{"formula": "Zn6S3SeTe2", "sg": "P3m1", "xc": "GGA-PBEsol", "remark": "without LO-TO splitting", "top optical phonon [cm⁻¹]": 328}
{"formula": "AgIBr6", "sg": "Fm-3m", "xc": "WC", "remark": "doubtful: it includes the strain energy of another functional's geometry", "energy of formation [eV per atom]": -0.16}
{"formula": "Mg2PtAg", "sg": "Fm-3m", "xc": "GGA-PBEsol", "resistivity at 300 K [μΩ cm]": 4.8}
{"formula": "RuNi2Mo", "sg": "P4/mmm", "xc": "HSE", "elastic Debye temperature [K]": 461.3}
{"formula": "InAl2BSb4", "sg": "R3m", "xc": "BLYP", "theoretical band gap [eV]": 0.00}
{"formula": "CuAu-ordered GaAlN2", "xc": "HSE", "remark": "doubtful: it includes the strain energy of another functional's geometry", "energy of mixing from GaN and AlN in the F-43m structure [meV/atom]": 0.970}
{"formula": "Zn3CdSe3Te", "sg": "Pmm2", "case": "+2.4% [010] uniaxial strain, lateral dimensions fixed", "xc": "HSE", "mean distance to the nearest neighbour [Å]": 2.549, "shortest distance from Cd to its first shell of neighbours [Å]": 2.659, "longest distance from Cd to its first shell of neighbours [Å]": 2.671}
{"formula": "cubic SnBaO3", "sg": "Pm-3m", "xc": "rVV10", "highest zone-centre vibration of the computed cell [cm⁻¹]": 703.0}
{"formula": "GaSeH", "sg": "P1", "xc": "MACE-MPA-0+D3(BJ) (machine-learned potential)", "remark": "doubtful", "volume [Å³ per atom]": 20.3}
{"formula": "Ga2In4As3Sb3", "sg": "P3m1", "case": "under uniaxial strain of +0.5% in the [1-100] direction", "xc": "PET-OMat-S (machine-learned potential)", "lowest optical phonon at the zone centre (negative if imaginary) [cm⁻¹]": 23.45}
{"formula": "NiPtCo", "sg": "Imm2", "xc": "GGA-PBEsol", "net moment [μB per atom]": 0.93}
{"formula": "K5NCl2", "sg": "R-3m", "xc": "PET-MAD-S 1.6 (machine-learned potential)", "shear modulus (Hill average) [GPa]": 7.18, "Young's modulus (Hill average) [GPa]": 18.70, "elastic constant C11 [GPa]": 25.78, "elastic constant C12 [GPa]": 12.48, "elastic constant C13 [GPa]": 12.32, "elastic constant C33 [GPa]": 18.44}
{"formula": "NbAs", "sg": "I41md", "case": "+2% (110) biaxial strain", "xc": "r²SCAN", "energy relative to the unstrained cell [meV/atom]": 16.27, "mean in-plane stress, positive in tension [GPa]": 7.038}
{"formula": "Zn2ZrTi", "sg": "Fm-3m", "xc": "LDA", "remark": "doubtful", "mean Fermi velocity [10⁵ m/s]": 2.743}
{"formula": "rock salt PbSe", "sg": "Fm-3m", "case": "+1% (110) biaxial strain", "xc": "r2SCAN+rVV10", "remark": "without LO-TO splitting", "top optical phonon [cm⁻¹]": 46, "experiment": "unstrained PbSe (Fm-3m): zone-centre TO phonon 44 cm⁻¹ (300 K)"}
{"formula": "Be4HgS5", "sg": "I-4m2", "case": "under uniaxial strain of -3% in the [110] direction", "xc": "r²SCAN", "energy relative to the unstrained cell [meV/atom]": 4.308, "uniaxial stress, positive in tension [GPa]": -2.740}